First-principles data

With optB88-vdW//rev-vdW-DF2, we obtain for the reaction Ru(C2H5)Cp(CO)2* → Ru(C2H5)Cp(CO)* + CO* on Ru(0001) precovered with 3.1 C2H5 per nm² (1.59 nm² cell) (remark: the same calculation in rev-vdW-DF2 missed its lab check on clean surfaces' barriers; the barrier may be too high, as the path starts above the reactants' lowest state) a forward activation barrier from the adsorbed reactant of 0.40 eV, an energy of the activated complex relative to the reactant in the gas phase of -2.35 eV and a change in transition-state energy from the clean surface, with both energies relative to the gas of 0.24 eV.